Simulation summary

[transition-state theory on rev-vdW-DF2//r²SCAN+rVV10] pristine Cu(111), reaction SiH2(NEt2)2 → C8H21N2Si* + H* (by C-H scission; SiH2(NEt2)2 = bis(diethylamino)silane) at a full inhibitor layer of butanethiol (bound by BuSH → C4H9S* + ½ H2; 6.1 per nm²), less one molecule per cell,, 10 Pa gas pressure, 1.48 nm² cell (remark: not checked against measurements; an unconfirmed saddle; assumes that the H is carried off; with estimated vibrations): log₁₀ of the net reaction rate per surface site (s⁻¹) at 150 °C, side reactions ignored = -24.6, log₁₀ of the net reaction rate per surface site (s⁻¹) at 250 °C, side reactions ignored = -20.4, log₁₀ of the net reaction rate per surface site (s⁻¹) at 350 °C, side reactions ignored = -17.6
[transition-state theory on optB88-vdW//r²SCAN+rVV10] methylated a-SiO2 slab modeling SiOCH, bearing 2.8 Si-CH3 groups and 1.4 OH groups per nm², reaction O-H* + Ir(MeCp)(chd) → O-Ir(MeCp)(chd·H)* (Ir(MeCp)(chd) = (1,3-cyclohexadiene)(methylcyclopentadienyl)iridium), 10 Pa gas pressure, 1.45 nm² cell (remark: r2SCAN+rVV10 missed its lab check on sticking probabilities; one patch of a glass that a learned potential made; the product can fall back, so it assumes a further step that takes 1 s; the slab may have a lower form): log₁₀ of the net reaction rate per surface site (s⁻¹) at 150 °C, side reactions ignored = -7.2, log₁₀ of the net reaction rate per surface site (s⁻¹) at 250 °C, side reactions ignored = -8.7, log₁₀ of the net reaction rate per surface site (s⁻¹) at 350 °C, side reactions ignored = -9.8, log₁₀ of the net reaction rate per surface site (s⁻¹) at 450 °C, side reactions ignored = -10.6
[transition-state theory on HSE06-D3(BJ)//r²SCAN+rVV10] amorphous HfO2 with 6.7 OH/nm², reaction HfCl4 → HfCl3* + Cl* at a full inhibitor layer of butyl(dimethylamino)dimethylsilane (bound by SiMe2(nBu)(NMe2) + H* → SiC6H15* + C2H7N; 2.5 per nm²), 10 Pa gas pressure, 1.19 nm² cell (remark: not checked against measurements; from a constrained structure, not a true saddle; in the adsorbed product the ligand only bridges to the surface; one patch of a glass that a learned potential made; other bonds change too; the top may be a constrained point on the way into the layer; the top of the way in, as none of the reaction's own was located; with estimated vibrations): log₁₀ of the net reaction rate per surface site (s⁻¹) at 150 °C, side reactions ignored = -8.6, log₁₀ of the net reaction rate per surface site (s⁻¹) at 250 °C, side reactions ignored = -7.3, log₁₀ of the net reaction rate per surface site (s⁻¹) at 350 °C, side reactions ignored = -6.4
[transition-state theory on rev-vdW-DF2//r²SCAN+rVV10] pristine TiN(100), reaction C8H18O3P* + H2 → OctPO3H2 + H* at a full inhibitor layer of octylphosphonic acid (bound by OctPO3H2 → PC8H18O3* + ½ H2; 5.0 per nm²), 10 Pa gas pressure, 1.78 nm² cell (remark: r2SCAN+rVV10 missed its lab check on layers' densities and losses; the saddle may be that of another motion): log₁₀ of the net reaction rate per surface site (s⁻¹) at 150 °C, side reactions ignored = -36.9, log₁₀ of the net reaction rate per surface site (s⁻¹) at 250 °C, side reactions ignored = -27.4, log₁₀ of the net reaction rate per surface site (s⁻¹) at 350 °C, side reactions ignored = -21.0, log₁₀ of the net reaction rate per surface site (s⁻¹) at 450 °C, side reactions ignored = -16.4
[transition-state theory on r²SCAN+rVV10] Ru(0001), with a quarter layer of O in hcp hollows (2×2), reaction [C6H6N]H* + Ru(EtCp)2 → [C6H6N]Ru(EtCp)* + EtCpH (Ru(EtCp)2 = bis(ethylcyclopentadienyl)ruthenium) at a full inhibitor layer of aniline (bound by aniline → C6H6N* + ½ H2; 4.0 per nm²), less one molecule per cell,, 1.76 nm² cell, gas at 10 Pa (remark: not checked against measurements; with estimated vibrations): log₁₀ of the net reaction rate per surface site (s⁻¹) at 150 °C, side reactions ignored = -18.9, log₁₀ of the net reaction rate per surface site (s⁻¹) at 250 °C, side reactions ignored = -15.4, log₁₀ of the net reaction rate per surface site (s⁻¹) at 350 °C, side reactions ignored = -13.0
[transition-state theory on rev-vdW-DF2//r²SCAN+rVV10] pristine W(110), reaction PC4H11O3* → PC4H10O2* + HO* at a full inhibitor layer of butylphosphonic acid (bound by BuPO3H2 → PC4H10O3* + ½ H2; 5.4 per nm²), supercell area of 1.48 nm² (remark: r2SCAN+rVV10 missed its lab check on layers' densities and losses; an unconfirmed saddle; faster ways of decomposing weren't searched; other bonds change too; the initial surface has a lower form; the product can fall back, so it assumes a further step that takes 1 s; the products may lie far above their lowest places; with estimated vibrations): log₁₀ of the net reaction rate per surface site (s⁻¹) at 150 °C, side reactions ignored = 1.2, log₁₀ of the net reaction rate per surface site (s⁻¹) at 250 °C, side reactions ignored = 1.0, log₁₀ of the net reaction rate per surface site (s⁻¹) at 350 °C, side reactions ignored = 0.8, log₁₀ of the net reaction rate per surface site (s⁻¹) at 450 °C, side reactions ignored = 0.7